Simulation summary

| compound | system | functional | remark | result |
|---|---|---|---|---|
| free-standing (0001)-cut membrane of corundum-structured Al$_{2}$O$_{3}$ (R$\bar{3}$c) comprising 7 cationic layers | indexed on a 4.8 × 4.8 × 13.0 Å cell, 2×2 cell, bare, doped with 2 N for O and 1 O vacancy per 78 Å² cell, dopants in the middle layers | r²SCAN+rVV10 | not checked against measurements | mean change on doping in the bond vectors of cation layer 1, counted from the surface, mean of both faces 0.01 angstrom; mean change on doping in the bond vectors of cation layer 2, counted from the surface, mean of both faces 0.03 angstrom; mean change on doping in the bond vectors of cation layer 3, counted from the surface, mean of both faces 0.11 angstrom; mean change on doping in the bond vectors of cation layer 4, counted from the surface, mean of both faces 0.20 angstrom |
| substrate-free ZrO$_{2}$ film 6 cation layers thick, cut parallel to the (001) plane of the monoclinic P21/c crystal | 2×1 cell, bare, 2 Nd on Zr sites and 1 O vacancy per 54 Å² cell, dopants in the middle layers | r²SCAN+rVV10 | not checked against measurements; the doped film is only metastable | mean change on doping in the bond vectors of cation layer 1, counted from the surface, mean of both faces 0.18 angstrom; mean change on doping in the bond vectors of cation layer 2, counted from the surface, mean of both faces 0.32 angstrom; mean change on doping in the bond vectors of cation layer 3, counted from the surface, mean of both faces 0.40 angstrom |
| substrate-free Hf$_{0.5}$Zr$_{0.5}$O$_{2}$ film 6 cation layers thick, cut parallel to the ($\bar{1}$11) plane of the monoclinic P21/c crystal | Hf and Zr in alternate planes, bare, 2 La on Hf sites and 1 O vacancy per 44 Å² cell, dopants in the second cation layer | r²SCAN+rVV10 | not checked against measurements; includes a move of the O vacancy to the surface | mean change on doping in the bond vectors of cation layer 1, counted from the face near the dopants 0.80 angstrom; mean change on doping in the bond vectors of cation layer 2, counted from the face near the dopants 0.65 angstrom; mean change on doping in the bond vectors of cation layer 3, counted from the face near the dopants 0.18 angstrom; mean change on doping in the bond vectors of cation layer 4, counted from the face near the dopants 0.07 angstrom; mean change on doping in the bond vectors of cation layer 5, counted from the face near the dopants 0.03 angstrom; mean change on doping in the bond vectors of cation layer 6, counted from the face near the dopants 0.02 angstrom |
| free-standing GeO$_{2}$ in the rutile structure (P42/mnm, (110) slab, thickness = 6 cation layers) | dopants in the second cation layer: 1 Si for Ge in a bare 2×1 cell of 36 Å² | r²SCAN+rVV10 | not checked against measurements | mean change on doping in the bond vectors of cation layer 1, counted from the face near the dopants 0.03 angstrom; mean change on doping in the bond vectors of cation layer 2, counted from the face near the dopants 0.05 angstrom; mean change on doping in the bond vectors of cation layer 3, counted from the face near the dopants 0.02 angstrom; mean change on doping in the bond vectors of cation layer 4, counted from the face near the dopants 0.01 angstrom; mean change on doping in the bond vectors of cation layer 5, counted from the face near the dopants 0.00 angstrom; mean change on doping in the bond vectors of cation layer 6, counted from the face near the dopants 0.00 angstrom |
| substrate-free Hf$_{0.5}$Zr$_{0.5}$O$_{2}$ film 6 cation layers thick, cut parallel to the ($\bar{1}$11) plane of the monoclinic P21/c crystal | Hf and Zr in alternate planes, with 2 H2O taken up on each face, doped with 1 Si for Hf per 44 Å² cell, dopants in the second cation layer at the face with the higher vacuum level before doping | r²SCAN+rVV10 | not checked against measurements; sensitive to the arrangement of H | mean Δ bond vector, doped vs undoped, cation layer 1 from the face with the higher undoped vacuum level 0.30 angstrom; mean Δ bond vector, doped vs undoped, cation layer 2 from the face with the higher undoped vacuum level 0.64 angstrom; mean Δ bond vector, doped vs undoped, cation layer 3 from the face with the higher undoped vacuum level 0.14 angstrom; mean Δ bond vector, doped vs undoped, cation layer 4 from the face with the higher undoped vacuum level 0.06 angstrom; mean Δ bond vector, doped vs undoped, cation layer 5 from the face with the higher undoped vacuum level 0.03 angstrom; mean Δ bond vector, doped vs undoped, cation layer 6 from the face with the higher undoped vacuum level 0.02 angstrom |
| freestanding (101)-oriented tetragonal ZrO$_{2}$ (P42/nmc) thin film with a thickness of 6 cation layers | indexed on a 3.6 × 3.6 × 5.2 Å cell, with 2 H2O taken up on each face, doped with 2 Gd for Zr and 1 O vacancy per 45 Å² cell, dopants in the outermost cation layer | r²SCAN+rVV10 | not checked against measurements | mean change on doping in the bond vectors of cation layer 1, counted from the face near the dopants 0.39 angstrom; mean change on doping in the bond vectors of cation layer 2, counted from the face near the dopants 0.15 angstrom; mean change on doping in the bond vectors of cation layer 3, counted from the face near the dopants 0.06 angstrom; mean change on doping in the bond vectors of cation layer 4, counted from the face near the dopants 0.02 angstrom; mean change on doping in the bond vectors of cation layer 5, counted from the face near the dopants 0.01 angstrom; mean change on doping in the bond vectors of cation layer 6, counted from the face near the dopants 0.00 angstrom |
| substrate-free Hf$_{0.5}$Zr$_{0.5}$O$_{2}$ film with a thickness of 6 cation layers, cut parallel to the (111) plane of the polar Pca21 crystal | polar axis c, Hf and Zr in alternate planes, with 1 × (OH⁻ added on the positive face and H⁺ added on the negative face), doped with 1 Ge for Hf per 45 Å² cell, dopants in the outermost cation layer at the polarization's positive face | r²SCAN+rVV10 | not checked against measurements | average bond-vector distortion on doping, cation layer 1 counted from the P⁺ face 0.40 angstrom; average bond-vector distortion on doping, cation layer 2 counted from the P⁺ face 0.08 angstrom; average bond-vector distortion on doping, cation layer 3 counted from the P⁺ face 0.02 angstrom; average bond-vector distortion on doping, cation layer 4 counted from the P⁺ face 0.01 angstrom; average bond-vector distortion on doping, cation layer 5 counted from the P⁺ face 0.00 angstrom; average bond-vector distortion on doping, cation layer 6 counted from the P⁺ face 0.00 angstrom |